Calculations on CoNiCuAl3 (space group Pm) with DFT-PBEsol yield a formation enthalpy of -0.51 eV/atom.

Calculations on LiCu2 (space group P-3m1) (on the lattice of LiAg2) with DFT-PBEsol yield a computed VBM–CBM gap of 0.00 eV.